Crystal, System, Method, Remark, Charge state with the lowest formation energy at every Fermi level in the GaAs gap [e]
As dangling bond (backed by two Ga) with added H near the interface of Al2O3 on As-terminated GaAs(001), "in the GaAs, 0.7 Å away from interface 1 with Al2O3, top (001) face, arsenic termination", HSE06 hybrid DFT, one site in one model; shallow levels aren't counted; a lower structure may be missing, 0.00